First-principles data

Q: What does r2SCAN meta-GGA give for Cr4TcMn5H10 (P4/m)?
A: The ρ is 6.29 g cm⁻³, the formation energy ΔE_cp relative to the most competing phases is 28 meV per atom, the cohesive energy per atom is 3.00 eV atom⁻¹ and the density of states at the Fermi level is 0.27 per eV per atom.

Q: What does r2SCAN meta-GGA give for Ta3O4N (P-1)?
A: The ρ is 10.90 g cm⁻³, the formation energy ΔE_cp relative to the most competing phases is 82 meV per atom, the cohesive energy per atom is 7.44 eV atom⁻¹ and the density of states at the Fermi level is 0.01 per eV per atom.

Q: What does r2SCAN meta-GGA give for V3O4 (vanadium oxide) (I4132, #214)?
A: The ρ is 4.99 g cm⁻³, the formation energy ΔE_cp relative to the most competing phases is 48 meV per atom and the cohesive energy per atom is 6.13 eV atom⁻¹.

Q: What does r2SCAN meta-GGA give for Sr5Mo3O12 (P21/c)?
A: The ρ is 5.59 g cm⁻³, the formation energy ΔE_cp relative to the most competing phases is 74 meV per atom, the cohesive energy per atom is 5.68 eV atom⁻¹ and the density of states at the Fermi level is 0.21 per eV per atom.

Task: estimate the r2SCAN meta-GGA result for Ta2MoFe6 intermetallic (P63mc, #186).
Answer: ρ 10.97 g cm⁻³, formation energy ΔE_cp relative to the most competing phases 50 meV per atom, cohesive energy per atom 5.53 eV atom⁻¹ and density of states at the Fermi level 0.72 per eV per atom

Task: estimate the r2SCAN meta-GGA result for WMo2N3 (tungsten molybdenum nitride) (P4/mmm, #123).
Answer: ρ 10.09 g cm⁻³, formation energy ΔE_cp relative to the most competing phases 72 meV per atom, cohesive energy per atom 6.06 eV atom⁻¹ and density of states at the Fermi level 0.34 per eV per atom

Q: What does r²SCAN+rVV10 give for Cd2TeSe (P-4m2, #115)?
A: The ρ is 5.71 g cm⁻³, the formation energy ΔE_cp relative to the most competing phases is 15 meV per atom and the cohesive energy per atom is 2.57 eV atom⁻¹.

Q: What does r²SCAN+U+rVV10 give for CoSn2O2F3 (P21/c, #14)?
A: The ρ is 5.50 g cm⁻³ and the formation energy ΔE_cp relative to the most competing phases is 42 meV per atom.